Computed values

Task: estimate the r2SCAN result for the 11 O atoms (those within 4 Å of the defect) at an O vacancy (charge 0; the missing O was bonded to 1 Ga and 3 Zn; nearest metals Zn at 1.6 Å, Ga at 1.6 Å, Zn at 2.4 Å, Zn at 2.4 Å and Ga at 3.2 Å) in amorphous gallium-zinc oxide (1:5 Ga:Zn) (remark: not checked against measurements; a learned potential made the glass).
Answer: mean initial-state O 1s binding-energy shift (relative to the same atoms without the defect) -0.10 eV